First-principles data

DD-r2SCAN predicts that C on Si's site next to interstitial Co in diamond cubic Si (space group Fd-3m) (net spin 2 μB at charge +1 and 1 μB at charge 0) (remark: the pair isn't bound at some charges) has a mass-weighted displacement ΔQ between the charge states (+1/0) of 2.37 amu^½ Å and a largest displacement of an atom between the charge states (+1/0) of 0.18 Å.
DD-r2SCAN gives hydrogen in an interstitial position paired with substitutional silicon (Hᵢ–Si_C) in C (space group Fd-3m, No. 227) (net spin 0 μB at charge +1 and 1 μB at charge 0, in a metastable form at charge +1) (remark: the pair isn't bound at some charges) a mass-weighted displacement ΔQ between the charge states (+1/0) of 2.52 amu^½ Å and a largest displacement of an atom between the charge states (+1/0) of 1.18 Å.
HSE06 hybrid DFT gives oxygen interstitial near the heterointerface of an amorphous HfO₂ film on amorphous In₂O₃ (6.9 Å into the amorphous In2O3 from interface 1, bonded to 2 O at charge +2, bonded to 4 In at charge -2) (remark: one site in one model; a metastable level; the glass itself may hold the carrier; its depth differs with its charge; this method missed its lab check; includes rebonding) a mass-weighted displacement ΔQ between the charge states (+1/0) of 14.1 amu^½ Å.
HISS predicts that N on O's site next to a vacancy of O in monoclinic HfO2 (space group P21/c) (on the O site with 4 Hf neighbours at a mean 2.20 Å and the O site with 3 Hf neighbours at a mean 2.08 Å, net spin 0 μB at charge +1 and 1 μB at charge 0) has a mass-weighted displacement ΔQ between the charge states (+1/0) of 3.47 amu^½ Å and a largest displacement of an atom between the charge states (+1/0) of 0.17 Å.